DFT results

hybrid DFT (HSE06) gives tetragonal OsK₂O₂Cl₄ [I4/mmm] a calculated least direct gap of 3.22 eV. r²SCAN+D4 with independent particles and r²SCAN+D4's gap, at 589 nm gives orthorhombic scandium oxide bromide [Pmmn] (gap: own, wavelength: 589, thickness: 500) a refractive index at 589 nm, if that lies below the direct gap of 2.08 and a birefringence at 589 nm, if that lies below the direct gap of 0.235. r²SCAN+U gives Li2FeCrO4 [R-3m] a net magnetic moment of 0.0 μB/atom. DFT (r2SCAN) gives tetragonal Nb₂ZrB₂ [P4/mbm] a formation energy of -0.6 eV/atom.